Within WC, Y<sub>2</sub>HfN [Immm, no. 71] (in the unit cell of Sc<sub>2</sub>HfN) is found to have a density of states within about 0.2 eV of the Fermi energy of 0.932 states/eV per atom and a ⟨v<sub>F</sub>⟩ of 3.242 10⁵ m/s.

Mn2CoGa [F-43m] (+2.4% biaxial strain in the (111) plane, other dimensions held) was studied in r2SCAN, where its density of states within about 0.2 eV of the Fermi energy equals 0.483 states/eV per atom, its ⟨v<sub>F</sub>⟩ equals 4.048 10⁵ m/s, its degree of spin polarisation around E<sub>F</sub> equals -8.82 %, its largest atomic spin magnetic moment equals 3.719 Bohr magnetons, its strain energy per atom equals 16.84 meV/atom and its mean in-plane normal stress in the tension-positive convention equals 8.065 GPa.

Within rev-vdW-DF2, HfSn<sub>2</sub>Te<sub>6</sub> [P-3m1, no. 164] is found to have a density of states within about 0.2 eV of the Fermi energy of 0.469 states/eV per atom.

Zr2Sn [I4/mmm] (on the lattice of Ta2Sn) was studied in HSE06, where its density of states within about 0.2 eV of the Fermi energy equals 0.399 states/eV per atom and its ⟨v<sub>F</sub>⟩ equals 3.982 10⁵ m/s.

ZrNb<sub>2</sub>Mo [P4/mmm, no. 123] was studied in LDA, where its density of states within about 0.2 eV of the Fermi energy equals 1.140 states/eV per atom and its ⟨v<sub>F</sub>⟩ equals 4.513 10⁵ m/s.

RbCO<sub>3</sub> [R-3c, no. 167] (ε<sub>biax</sub> = -3.6% in the (11-20) plane) was studied in OFR2 (remark: doubtful: the average over energy may be far from the value at the Fermi level itself, and can even change the other way), where its density of states within about 0.2 eV of the Fermi energy equals 1.100 states/eV per atom.

Within optB88-vdW, Nb<sub>3</sub>W [Pm-3n, no. 223] (+2.25% [001]/[110] shear strain) is found to have a density of states within about 0.2 eV of the Fermi energy of 1.228 states/eV per atom, a strain energy per atom of -0.266 meV/atom and a shear stress σ<sub>s</sub> of -0.082 GPa.

LiFeSeS [I2<sub>1</sub>2<sub>1</sub>2<sub>1</sub>, no. 24] was studied in HSE06 (remark: not the ground state; doubtful), where its density of states within about 0.2 eV of the Fermi energy equals 0.286 states/eV per atom.

Within rVV10, Zr<sub>2</sub>NbTe<sub>2</sub> [I4/mmm, no. 139] is found to have a density of states within about 0.2 eV of the Fermi energy of 0.553 states/eV per atom, a Hill shear modulus of 32.14 GPa, an E<sub>Hill</sub> of 80.26 GPa, an elastic tensor component C<sub>11</sub> of 144.9 GPa, an elastic tensor component C<sub>12</sub> of 78.66 GPa and an elastic tensor component C<sub>13</sub> of 17.03 GPa.

YB<sub>2</sub>C<sub>2</sub> [I4/mcm, no. 140] was studied in HLE17, where its density of states within about 0.2 eV of the Fermi energy equals 0.183 states/eV per atom.

La<sub>2</sub>Pt<sub>4</sub>ZnAg<sub>3</sub> [C222, no. 21] (ε<sub>biax</sub> = -2% in the (100) plane) was studied in rev-vdW-DF2, where its density of states within about 0.2 eV of the Fermi energy equals 0.402 states/eV per atom.

Within AM05, NbPd<sub>4</sub> [I4/m, no. 87] (ε<sub>biax</sub> = -1% in the (001) plane) is found to have a density of states within about 0.2 eV of the Fermi energy of 0.786 states/eV per atom, a strain energy per atom of 2.178 meV/atom and a mean in-plane normal stress in the tension-positive convention of -2.334 GPa.

Sc<sub>3</sub>NbN<sub>4</sub> [Cmmm, no. 65] was studied in r2SCAN+SOC, where its density of states within about 0.2 eV of the Fermi energy equals 0.235 states/eV per atom.

SnSTe [C2/m, no. 12] (ε<sub>biax</sub> = +1.6% in the (100) plane) was studied in rVV10, where its density of states within about 0.2 eV of the Fermi energy equals 0.396 states/eV per atom, its strain energy per atom equals 3.293 meV/atom and its mean in-plane normal stress in the tension-positive convention equals 1.026 GPa.

Ba<sub>4</sub>PtP [P2/m, no. 10] (ε<sub>biax</sub> = -1% in the (010) plane) was studied in LDA, where its density of states within about 0.2 eV of the Fermi energy equals 0.692 states/eV per atom.

ordered NbAs<sub>0.25</sub>P<sub>0.75</sub> [Pmm2, no. 25] (ε<sub>biax</sub> = -4.5% in the (001) plane) was studied in MS-PBEl, where its density of states within about 0.2 eV of the Fermi energy equals 0.188 states/eV per atom, its strain energy per atom equals 77.56 meV/atom and its mean in-plane normal stress in the tension-positive convention equals -16.92 GPa.

Pd<sub>3</sub>Bi [Pmmn, no. 59] was studied in PBEsol, where its density of states within about 0.2 eV of the Fermi energy equals 0.504 states/eV per atom.

Within r2SCAN, LiAu<sub>5</sub>Al [P4/mmm, no. 123] is found to have a density of states within about 0.2 eV of the Fermi energy of 0.279 states/eV per atom.

Within r2SCAN+rVV10, ordered HfS<sub>0.5</sub>SeTe<sub>0.5</sub> [P3m1, no. 156] (in the unit cell of Ge<sub>2</sub>SSe<sub>2</sub>Te) is found to have a density of states within about 0.2 eV of the Fermi energy of 0.228 states/eV per atom.

BaNi3 [R-3m] was studied in LDA, where its density of states within about 0.2 eV of the Fermi energy equals 0.857 states/eV per atom and its ⟨v<sub>F</sub>⟩ equals 2.885 10⁵ m/s.

LaCo<sub>2</sub>Ge<sub>2</sub> [I4/mmm, no. 139] was studied in HSE06, where its density of states within about 0.2 eV of the Fermi energy equals 0.264 states/eV per atom.

Within r2SCAN, Pt<sub>5</sub>Au [P4/mmm, no. 123] (pressure: 15 GPa) is found to have a density of states within about 0.2 eV of the Fermi energy of 1.337 states/eV per atom.

Within PBEsol, Ca<sub>2</sub>IrZnC [P4/mmm, no. 123] is found to have a density of states within about 0.2 eV of the Fermi energy of 0.451 states/eV per atom, a Hill shear modulus of 46.63 GPa, an E<sub>Hill</sub> of 117.6 GPa, an elastic tensor component C<sub>11</sub> of 144.2 GPa, an elastic tensor component C<sub>12</sub> of 9.49 GPa and an elastic tensor component C<sub>13</sub> of 27.26 GPa.

Within WC, ZrNbRu<sub>2</sub> [P4/mmm, no. 123] is found to have a density of states within about 0.2 eV of the Fermi energy of 0.950 states/eV per atom and a ⟨v<sub>F</sub>⟩ of 3.214 10⁵ m/s.